{"formula": "amorphous SiO₂ surface bearing 4.1 OH groups per nm²", "case": "reaction O-H* + Ru(EtCp)2 → O-Ru(EtCp)* + EtCpH (Ru(EtCp)2 = bis(ethylcyclopentadienyl)ruthenium) at a full inhibitor layer of trimethoxy(phenyl)silane (bound by SiPh(OMe)3 + H* → SiC8H11O2* + CH4O; 2.1 per nm²), less one molecule per cell,, 1.45 nm² cell, gas at 10 Pa", "xc": "transition-state theory on HSE06-D3(BJ)//r2SCAN+rVV10", "remark": "not checked against measurements; one patch of a glass that a learned potential made; the product can fall back, so it assumes a further step that takes 1 s; the reference layer relaxed to a lower form; the slab has a lower form; with estimated vibrations", "log10 of the site-normalised net rate (s⁻¹) at 150 °C, parallel reactions not considered": -20.9, "log10 of the site-normalised net rate (s⁻¹) at 250 °C, parallel reactions not considered": -18.7, "log10 of the site-normalised net rate (s⁻¹) at 350 °C, parallel reactions not considered": -15.6}
{"formula": "coherently strained Cu monolayer on W(110)", "xc": "r2SCAN+rVV10", "remark": "the added element's arrangement is assumed", "electron work function [eV]": 4.5}